Task: estimate the DFT-PBEsol result for Co3 Ir3 Ta2 (space group P6̄m2, no. 187).
Answer: E_f -0.4 eV/atom